Computed values

HSE06 gives neutral antisite Zn on the Te sublattice (Zn<sub>Te</sub>) (site 4 of 8) in ordered Hg<sub>0.625</sub>Zn<sub>0.375</sub>Te in P1, #1 (supercell size: 32 atoms, reference: pure elements) (remark: doubtful: it includes the strain energy of another functional's geometry) a ΔE<sub>f</sub> of 2.74 eV.
HSE06 predicts that the (101) surface of YScAs in P4/nmm (3.6 Å film) (remark: doubtful: it includes the strain energy of another functional's geometry) has a surface formation energy of 1.14 J/m^2.
r²SCAN gives a neutral Ta vacancy (V<sub>Ta</sub>) (next to 10 Co, 3 Ni and 3 Ta) in Ta<sub>2</sub>MoCo<sub>8</sub>Ni in P3m1, #156 (36 atoms per supercell) an average outward displacement of the defect's nearest neighbors of -0.038 Å and a maximum atomic displacement in the host lattice of 0.181 Å.
PET-OMAD-S (machine-learned potential) gives CdHg2SSe2 in Cmc21 (remark: without LO-TO splitting) an ω<sub>max</sub>(Γ) of 269 cm^-1.
HSE06+D3(BJ) predicts that a Se substitutional on S (Se<sub>S</sub>) (site 4 of 4) in TaSn<sub>3</sub>S<sub>8</sub> in P-3m1, #164 (sublattice concentration 1/24) has a substitution energy E<sub>sub</sub> of 0.38 eV.
PET-OMat-S (machine-learned potential) gives NaAl<sub>11</sub>N<sub>12</sub> in P1, #1 (pair arrangement: intermediate) (remark: doubtful: the cell, or its vacuum, may be too small for this result) a defect–defect interaction energy (negative if attractive) of 0.220 eV.
PET-OMAD-S (machine-learned potential) predicts that In<sub>5</sub>BAs<sub>6</sub> in Pm, #6 has an average volume per atom of 25.4 A^3/atom.
PET-OMat-S (machine-learned potential) gives V substituting for Nb in 1T-NbS2 in P-3m1 (1 in 9) (remark: doubtful: it includes the strain energy of another functional's geometry) a substitution energy E<sub>sub</sub> of 0.39 eV.
HSE06 gives a (10-11) film of Pt<sub>2</sub>B (approximately 10 Å thick, with Au on the outermost Pt sites) a calculated band gap of 0.00 eV.
r²SCAN predicts that neutral interstitial C (C<sub>i</sub>) in V<sub>5</sub>Al<sub>2</sub>C<sub>3</sub> in R-3m, #166 (supercell size: 40 atoms, reference: pure elements) has a ΔE<sub>f</sub> of 1.88 eV.
r²SCAN predicts that the (11-20) surface of HfTi2C2 in R-3m (6.3 Å film) has a surface formation energy of 2.95 J/m^2.
HSE06 predicts that Cd<sub>4</sub>SnS<sub>4</sub>Se in R3m, #160 (remark: doubtful: it includes the strain energy of another functional's geometry) has a formation energy of -0.58 eV atom⁻¹.